First-principles data

formula, symmetry, case, theory, result
hexagonal ZrAgGa, P63/mmc, on the lattice of ZrCuGa, HSE06, calculated bandgap energy 0.00 eV
hexagonal molybdenum(IV) sulfide (MoS2), P-6m2, -, PBEsol+DMFT, maximum dynamically screened moment of a d shell in the paramagnetic state 0.017 μB; maximum equal-time d-shell moment 1.725 μB